Task: estimate the LAK on r2SCAN geometries result for an O atom (bonded to 2 Ga and 1 Zn at 1.86 to 1.94 Å) in reduced-density amorphous InGaZnO4 (ρ = 4.75 g cm⁻³) (quenched structure 7, no defects) (remark: such values missed their lab check; a learned potential made the glass).
Answer: ¹⁷O QCC (C_Q) 5.39 MHz

Task: estimate the PBE0-D3(BJ) on r2SCAN+rVV10 geometries result for one H2 molecule in densified amorphous SiO2 network (at the minimum-energy site of one simulation cell, centre 3 Å from the closest atom of the guest-free glass, closest contact H···O = 2.84 Å) (remark: not checked against measurements; the glass is a bond-switching model).
Answer: binding energy of the dissolved species in the host (free gas as zero, negative if bound) -0.15 eV